NaLiTe [F-43m] | r2SCAN | electron effective mass: 0.26 electron masses
tetragonal DyCuP<sub>2</sub> [I-4m2, no. 119] | PET-OMat-S (machine-learned potential) (remark: without LO-TO splitting) | highest zone-center phonon: 410 cm⁻¹